A Ga atom (bonded to 4 O; 3.12 Å from the defect) at interstitial H (charge -1; as H on metal; nearest metals Ga at 1.6 Å, Ga at 2.1 Å, In at 2.9 Å, Ga at 3.0 Å and Ga at 3.0 Å) in amorphous indium gallium oxide with an atomic In:Ga ratio of 1:5 was studied in LAK on r2SCAN geometries (remark: such values missed their lab check; a learned potential made the glass; usually not the lowest form at this charge), where its ⁷¹Ga quadrupolar coupling constant C_Q equals 14.4 MHz.
Within HSE06 on r2SCAN geometries, a Ga atom (bonded to 4 O; to 6 O without the defect; 2.18 Å from the defect) at an O vacancy with one H 3.4 Å away (charge +1; as H on metal; the missing O was bonded to 1 In and 3 Ga; the metals nearest to the vacant site are Ga at 1.8 Å, Ga at 2.0 Å, Ga at 2.2 Å, In at 2.7 Å and Ga at 3.3 Å) in amorphous In-Ga oxide (In:Ga = 1:2) (remark: such values missed their lab check; a learned potential made the glass) is found to have a ⁷¹Ga quadrupolar coupling constant C_Q of 16.9 MHz.
A Ga atom (bonded to 4 O; 3.84 Å from the defect) at an O vacancy with one H 2.8 Å away (charge -1; as H on metal; the missing O was bonded to 3 Ga; the metals nearest to the vacant site are Ga at 1.5 Å, Ga at 1.6 Å, Ga at 2.5 Å, Zn at 3.3 Å and Zn at 3.7 Å) in amorphous Ga-Zn oxide (Ga:Zn = 1:2) was studied in DFT (r2SCAN) (remark: such values missed their lab check; a learned potential made the glass; metals trap two of the electrons, and in HSE06 such forms are almost never as stable as charge +1), where its ⁷¹Ga quadrupolar coupling constant C_Q equals 23.1 MHz and its quadrupolar asymmetry equals 0.76.
A Ga atom (bonded to 4 O; 2.96 Å from the defect) at interstitial H (charge -1; as a hydroxyl; nearest metals In at 2.6 Å, Ga at 2.8 Å, In at 2.9 Å, Ga at 3.0 Å and In at 3.1 Å) in amorphous phase of In-Ga-Zn-O with 2:3:1 cation stoichiometry was studied in DFT (r2SCAN) (remark: such values missed their lab check; a learned potential made the glass; metals trap two of the electrons, and in HSE06 such forms are almost never as stable as charge +1; includes a lasting rearrangement of the glass), where its ⁷¹Ga quadrupolar coupling constant C_Q equals 19.5 MHz and its quadrupolar asymmetry equals 0.50.
Within LAK on r2SCAN geometries, a Ga atom (bonded to 4 O; 4.00 Å from the defect) at an O vacancy (charge 0; the missing O was bonded to 2 Ga and 1 Zn; nearest metals Ga at 1.3 Å, Zn at 1.8 Å, Ga at 2.4 Å, Ga at 2.9 Å and Zn at 3.5 Å) in amorphous gallium zinc oxide with an atomic Ga:Zn ratio of 5:1 (remark: such values missed their lab check; a learned potential made the glass) is found to have a ⁷¹Ga quadrupolar coupling constant C_Q of 23.1 MHz.
A Ga atom (bonded to 5 O; 3.86 Å from the defect) at an O vacancy (charge +2; the missing O was bonded to 3 Ga; nearest metals Ga at 1.6 Å, Ga at 2.3 Å, Ga at 3.0 Å, Ga at 3.2 Å and Ga at 3.3 Å) in amorphous phase of In-Ga-Zn-O with 1:4:1 cation stoichiometry was studied in HSE06 on r2SCAN geometries (remark: such values missed their lab check; a learned potential made the glass; includes a lasting rearrangement of the glass), where its ⁷¹Ga quadrupolar coupling constant C_Q equals 23.0 MHz.
Within r2SCAN with semicore states, a Ga atom (bonded to 4 O at 1.82 to 1.89 Å) (the lower in coupling of 2 such) in amorphous gallium zinc oxide with an atomic Ga:Zn ratio of 1:1 (quenched structure 6, no defects) (remark: such values missed their lab check; a learned potential made the glass) is found to have a ⁷¹Ga quadrupolar coupling constant C_Q of 16.5 MHz.
A Ga atom (neighbours O at 1.79, 1.88 and 1.88 Å; H at 1.62 Å; nearest metal Ga at 3.09 Å; 1.62 Å from the defect) at an O vacancy holding one H (charge +1; as H on metal; the missing O was bonded to 3 Ga; nearest metals Ga at 1.9 Å, Ga at 2.0 Å, Ga at 2.4 Å, Ga at 2.8 Å and Ga at 3.6 Å) in amorphous Ga2O3 was studied in HSE06 on r2SCAN geometries (remark: such values missed their lab check; a learned potential made the glass; the sign means little, as η is near 1), where its ⁷¹Ga quadrupolar coupling constant C_Q equals 18.0 MHz and its quadrupolar asymmetry equals 0.92.